We ran r²SCAN+rVV10 on a two-dimensional (2D) nanosheet of Mo3Se2S4 and found that its EA is 4.2 eV.
When the (010) surface of CdZn2SSe2 (Cm) (8.1 Å film) is calculated with GGA-PBE, the EA is 4.1 eV.